Compound	Symmetry	Method	Remark	Result
GdHoAg2O4	P-3m1	DFT-r2SCAN	-	total magnetic moment without the Ho 4f contribution 0.00 μB per formula unit
Bi6MgO7(PO4)2	C2	DFT-r2SCAN	-	Bi 6s orbital occupancy per atom 1.8; bismuth 6s band centre (filled states only, valence band top at zero) -7.96 eV; Bi 6p orbital occupancy per atom 1.3; bismuth 6p band centre (filled states only, valence band top at zero) -3.40 eV; P 3p orbital occupancy per atom 1.0; phosphorus 3p band centre (filled states only, valence band top at zero) -4.94 eV
Rb2MgSnS4	I-4	r2SCAN+rVV10	-	nearest-neighbour bond length d(Sn–S) 2.40 angstrom; nearest-neighbour bond length d(Mg–S) 2.44 angstrom; nearest-neighbour bond length d(Rb–S) 3.22 angstrom
Y5Co2Te2	Cmcm	r2SCAN+rVV10	-	B0 66 GPa
Fr3MoF7	P4/mbm	r2SCAN+U	-	μ_0M_s 0.095 T
VNiRuPt	Pmmm	DFT-r2SCAN	-	DOS at the Fermi level 0.61 per eV per atom
Fe2SbCl8	C2/m	r2SCAN+U+rVV10	-	molecular-field ordering temperature 205 K; asymptotic Curie temperature 66 K; magnon bandwidth 39 meV; speed of the fastest magnons 7.5 km s⁻¹
BaIn3Bi	I4mm	r2SCAN+rVV10	-	Fermi-level DOS projected onto Ba 5d orbitals (per eV per Ba atom) 0.26; Fermi-level DOS projected onto In 5s orbitals (per eV per In atom) 0.12; Fermi-level DOS projected onto In 5p orbitals (per eV per In atom) 0.25; Fermi-level DOS projected onto Bi 6s orbitals (per eV per Bi atom) 0.041; Fermi-level DOS projected onto Bi 6p orbitals (per eV per Bi atom) 0.34
Sc4NiC2Bi	P-6m2	DFT-r2SCAN	-	ΔHf -0.57 eV atom⁻¹
CaAg4Al4	I4/m	DFT-r2SCAN	-	Fermi-level DOS projected onto Ca 3d orbitals (per eV per Ca atom) 0.28; Fermi-level DOS projected onto Ag 4d orbitals (per eV per Ag atom) 0.024; Fermi-level DOS projected onto Al 3p orbitals (per eV per Al atom) 0.19
Ni15PdAl4	P4/mmm	DFT-r2SCAN	-	net magnetic moment μ 0.31 μ_B/atom
Ba2TiSe5	P2_1/c	r2SCAN+rVV10	-	C44 22.8 GPa; C55 21.9 GPa; C66 29.5 GPa; C15 -0.8 GPa; C25 -0.3 GPa; C35 0.9 GPa
Zr3NbFe4	P4/mmm	DFT-r2SCAN	-	ΔHf -0.01 eV atom⁻¹
SnSbAs2	Cm	r2SCAN+rVV10	-	free-carrier plasma energy without interband screening 7.41 eV; smallest principal Drude plasma energy ħω_p 2.77 eV; ħω of the lowest plasmon 16.54 eV; −ε′/ε″ (633 nm) 0.27; solar-weighted absorptance of an optically thick sample 27 %; light transmittance τv of a 10 nm layer 12 %
RbAmO2	R-3m	r2SCAN shifted to the HSE06 gap	-	long-wavelength refractive index 2.08; high-frequency dielectric constant 4.32; index of refraction n for 589 nm light 2.34; Δn(λ → ∞) 0.274; optical anisotropy Δn (589 nm) 0.546; photon energy at which the direct absorption coefficient reaches 1 μm⁻¹ 2.23 eV
La2Ni2Zn	P4/mbm	DFT-r2SCAN	-	optical absorption per unit volume of a small spherical particle in water between 400 and 700 nm 17 μm²/μm³; optical absorption per unit volume of a small spherical particle in water between 700 and 1350 nm 4.4 μm²/μm³
YAgIn3	I4mm	DFT-r2SCAN	-	In 5p orbital occupancy per atom 2.3; centroid of the occupied In 5p PDOS (EF = 0) -3.36 eV
Rb3KBr4	Cmmm	DFT-HSE06	-	calculated band gap Eg 5.55 eV
C12H17N3O2S	P-1	r2SCAN+rVV10	-	zz component of the S electric-field-gradient tensor in its principal axis system -20.5 ×10²¹ V/m²; asymmetry parameter η of the S EFG tensor 0.96; magnitude of CQ(S) 34.5 MHz; maximum sulfur nuclear quadrupole resonance (NQR) frequency 19.7 MHz
MgPd4	I4/m	DFT-r2SCAN	-	C11 208 GPa; C12 117 GPa; C13 130 GPa; C33 192 GPa; C44 77.1 GPa; C66 60.9 GPa
CuMn2O6	P-31m	r2SCAN+U	-	μ_0M_s 0.41 T; spin polarisation P(EF) 100 %
PtGeS3	C2/m	r2SCAN+rVV10	-	hole effective mass at 14° from the normal to the ab plane 0.96 m_e; hole effective mass along b 1.0 m_e; mh at 14° to [100] 1.5 m_e
K4Nd3TbSe8	R-3m	r2SCAN+rVV10	-	DOS effective mass md* of the conduction band 0.81 m_e; conduction band effective density of states Nc at 300 K 1.8e+19 per cm³; CB1–CB2 separation 0.03 eV; hole effective mass 0.73 m_e; density of states effective mass of holes 1.4 m_e; valence band effective density of states Nv at 300 K 4.1e+19 per cm³
LaIr2Al5	Immm	DFT-r2SCAN	-	CIELAB lightness L* 77; a* 1; CIELAB b* (+ yellow, − blue) 0.00; C*ab 1
MgCoCl4·8H2O	P-1	r2SCAN+U+rVV10	-	Co 3d orbital occupancy per atom 7.2; cobalt 3d band centre (filled states only, valence band top at zero) -2.24 eV; O 2p orbital occupancy per atom 5.1; oxygen 2p band centre (filled states only, valence band top at zero) -4.42 eV; H 1s orbital occupancy per atom 0.4; hydrogen 1s band centre (filled states only, valence band top at zero) -7.22 eV
Ti8V2Co	C2/m	DFT-r2SCAN	-	ΔHf -0.04 eV atom⁻¹
C12H18N2O4	P-1	r2SCAN+rVV10	-	average Bader volume of C 8.4 Å³; average Bader volume of H 5.5 Å³; average Bader volume of O 18.2 Å³; average Bader volume of N 9.1 Å³
V2NiRh3	Cmmm	DFT-r2SCAN	metallic, and in good metals electrons carry most of the heat	K/μ 2.04; compressional wave velocity 6.36 km s⁻¹; shear wave velocity 3.46 km s⁻¹; mean sound velocity vm 3.86 km s⁻¹; Debye temperature θD 490 K; lower limit of lattice thermal conductivity 1.3 W/(m K)
Ba4ONF2	P2/m	DFT-r2SCAN	-	average Bader volume of Ba 27.0 Å³; average Bader volume of O 16.7 Å³; average Bader volume of N 19.6 Å³; average Bader volume of F 15.6 Å³
TaAgAu4	P4/mmm	DFT-r2SCAN	-	reflectivity at 450 nm 47 %; reflectivity at 550 nm 63 %; reflectivity at 633 nm 73 %; reflectivity at 650 nm 73 %
TiI3Br	P2_1/m	r2SCAN+rVV10	-	average net Bader charge per Ti atom 1.71 e; average net Bader charge per I atom -0.40 e; average net Bader charge per Br atom -0.50 e
NaMg4(AsO4)3	I-42d	DFT-r2SCAN	-	in-plane (ab) electron effective mass 0.42 m_e; me* along c 0.49 m_e